With r²SCAN on HSE06 geometries, we obtain for S on O's site next to S on O's site in wurtzite ZnO in P63mc (charge +1, spin 1/2, about Cs symmetry, nucleus: Zn with 2 O at 1.89 Å and 2 S at 2.27 Å, 2.27 Å from the atom with the most spin) (remark: this charge is never the stable one; the isotropic part lacks core polarization) an isotropic ⁶⁷Zn hyperfine coupling a of -15.5 MHz and an axial ⁶⁷Zn hyperfine coupling b (A∥ = a + 2b) of 2.77 MHz.